First-principles data

1. GaZn5Ir6 (space group #71): r2SCAN width of hyperbolic range 0.00 eV, mean interband ε2 from 800 to 2500 nm 12
2. AlPtLa4 (space group #11): r2SCAN width of hyperbolic range 0.00 eV, mean interband ε2 from 800 to 2500 nm 47
3. La2PtGa7 (space group P4mm): r2SCAN width of hyperbolic range 0.00 eV, mean interband ε2 from 800 to 2500 nm 53
4. Bi2BaSb (space group #123): r²SCAN+rVV10 width of hyperbolic range 0.00 eV, mean interband ε2 from 800 to 2500 nm 48
5. AuIrHf2 (space group #123): r2SCAN width of hyperbolic range 0.00 eV, mean interband ε2 from 800 to 2500 nm 44
6. Al6Ga2Ag3 (space group #166): r2SCAN width of hyperbolic range 0.00 eV, mean interband ε2 from 800 to 2500 nm 94
7. Zn2AgMg3 (space group #123): r2SCAN width of hyperbolic range 0.00 eV, mean interband ε2 from 800 to 2500 nm 53
8. Al2Zr5Sc (space group #55): r2SCAN width of hyperbolic range 0.00 eV, mean interband ε2 from 800 to 2500 nm 53
9. CaPt2InSn (space group P21/m): r2SCAN width of hyperbolic range 0.00 eV, mean interband ε2 from 800 to 2500 nm 42
10. Ba3AgZn2 (space group P4/mmm): r2SCAN width of hyperbolic range 0.00 eV, mean interband ε2 from 800 to 2500 nm 21
11. Zr6In2Al (space group P-62m): r2SCAN width of hyperbolic range 0.00 eV, mean interband ε2 from 800 to 2500 nm 28
12. Ga3ZnRh4Ca2 (space group #115): r2SCAN width of hyperbolic range 0.00 eV, mean interband ε2 from 800 to 2500 nm 44
13. BiIn2Mg8 (space group #12): r2SCAN width of hyperbolic range 0.00 eV, mean interband ε2 from 800 to 2500 nm 65
14. MgAu4Zn2Sn (space group R-3m): r2SCAN width of hyperbolic range 0.00 eV, mean interband ε2 from 800 to 2500 nm 49
15. Hf4SbAs2P (space group #187): r2SCAN width of hyperbolic range 0.00 eV, mean interband ε2 from 800 to 2500 nm 39
16. Ba2RhPt3Bi4 (space group P-4m2): r²SCAN+rVV10 width of hyperbolic range 0.00 eV, mean interband ε2 from 800 to 2500 nm 27